Within DFT-HSE06, the Ag_Mn defect (next to 4 Al and 4 Mn) in Mn2CoAl [F-43m] (with 25% silver) (remark: doubtful: the moment doesn't fit the electron count, so bands are partly filled on this k-mesh) is found to have a calculated energy of the lowest unoccupied state relative to the highest occupied state of 0.000 eV, a total magnetization of the cell of 14.87 Bohr magnetons and a largest atomic spin magnetic moment of 4.004 Bohr magnetons.
The Mg_Bi defect (next to 6 Te) in Bi2Sb4Se3Te6 [P3m1] (1 in every 6 substituted) was studied in N12, where its calculated energy of the lowest unoccupied state relative to the highest occupied state equals 0.000 eV.
A neutral Co vacancy in Ba2CoReO6 [Fm-3m] (40-atom cell) was studied in DFT-r2SCAN (remark: not the ground state), where its calculated energy of the lowest unoccupied state relative to the highest occupied state equals 0.000 eV.
The Ba_Rb defect in Rb2K2CdP2 [R-3m] (1 in every 8 substituted) was studied in DFT-HSE06, where its calculated energy of the lowest unoccupied state relative to the highest occupied state equals 0.000 eV.
S substituting for Cl in Rb3LaCl6 [R-3] (1 in 18) was studied in HISS, where its calculated energy of the lowest unoccupied state relative to the highest occupied state equals 2.769 eV, its total magnetization of the cell equals 1 Bohr magnetons and its largest atomic spin magnetic moment equals 0.791 Bohr magnetons.
The V_Sb⁰ defect (site 1 of 4) in In2Al5Sb7 [Imm2] (supercell of 28 atoms) was studied in DFT (LDA), where its calculated energy of the lowest unoccupied state relative to the highest occupied state equals 0.000 eV.
The V_Sn⁰ defect in K2CdSn [Cmcm] (supercell of 32 atoms) was studied in DFT-PBEsol (remark: doubtful: the moment doesn't fit the electron count, so bands are partly filled on this k-mesh), where its calculated energy of the lowest unoccupied state relative to the highest occupied state equals 0.000 eV.
Within DFT-PBEsol, the S_O defect (site 2 of 3) in double perovskite LiLa2MoO6 (1 in every 24 substituted) is found to have a calculated energy of the lowest unoccupied state relative to the highest occupied state of 0.000 eV.